Computed values

We ran PBEsol ΔSCF on r2SCAN+rVV10 geometries on a surface Mg atom (bonded to 5 O; 2.2 Å below the adsorbate-free surface's top heavy atom) beside intact adsorbed ZrCl4 on bare MgO(100) (coverage 0.71 per nm²) (remark: its lab check passed, but had no case like this; its calibration, in a metal, may not carry over; a bond of the surface opens) and found that its Mg 2p3/2 binding energy (referenced to the vacuum level of the adsorbate-free surface, calibrated to one measured line) is 53.47 eV.